Simulation summary

## adsorbed TiBr₄ on bare Cu(111), coverage 1.14 × 10¹⁴ cm⁻², molecular state
vdW-DF2 results
shortest bond from adsorbate Ti to surface Cu: 2.50 Å